| crystal | symmetry | system | method | result |
|---|---|---|---|---|
| PbTh2O2(01-12) | P-3m1 | - | r2SCAN | work function 3.1 eV |
| SnSb2 | Cmmm | (100) surface | r²SCAN+rVV10 | surface energy 0.5 J/m² |